* Nb3B2(101) slab (space group P4/mbm, tetragonal), film 5.8 angstroms in thickness: r2SCAN+SOC work function 3.7 eV [observed: Nb3B2 (P4/mbm): work function 3.3 eV (thermionic emission)]
* MnAu8Cu2, (110) film, about 8 Å thick (on the ordered crystal's own axes), with Pd for the outermost Au: r²SCAN work function 4.7 eV
* D019 Ti3In (space group P63/mmc), (10-10) surface, 10.1 Å film: GGA-PBEsol work function 4.2 eV
* SnNiSc, (100) film, with a thickness of about 10 Å: r²SCAN work function 4.4 eV
* Zr2Ti2VN5 (space group I4mm), (110) surface, 4.4 Å film: GGA-PBEsol work function 2.6 eV
* Ta2Ru3IrAl2 (space group P4mm), (110) surface, 10.8 Å film: r2SCAN+SOC work function 4.7 eV
* Ga2Zn2LaCa2(11-20) slab (space group R-3m, rhombohedral), film 4.4 angstroms in thickness: GGA-PBEsol work function 3.2 eV
* Ru2CsAs2(101) slab (space group I4/mmm, tetragonal), film 3.9 angstroms in thickness: MGGAC work function 4.2 eV
* PtCoGe4(11-20) slab (space group R-3m, rhombohedral), film 8.1 angstroms in thickness: GGA-PBEsol work function 4.8 eV
* Au4PdSc, (010) film, ~9 Å thick, indexed on the ordered crystal's axes, outermost Au replaced by Cu: r²SCAN work function 4.5 eV
* Sn4Zn2Sr3(010) slab (space group C2/m, monoclinic), film 9.3 angstroms in thickness: LDA work function 3.1 eV
* ScZn2 (space group P63/mmc), (10-10) surface, 13.5 Å film: r2SCAN+rVV10 work function 3.5 eV
* Ir3Rh2 (space group I4/mmm), (110) surface, 7.6 Å film: HSE12s work function 5.6 eV
* Hf2Pt2S3Se5, Br substituting for S (site 1 of 3) in a sheet, 1 in 9: r²SCAN work function 5.2 eV
* MoV(110) slab (space group Fd-3m, cubic), film 10.8 angstroms in thickness: HSE work function 4.7 eV
* PdTaTe5 (space group Cmcm, orthorhombic), sheet, 2 layers thick: HSE12 work function 4.9 eV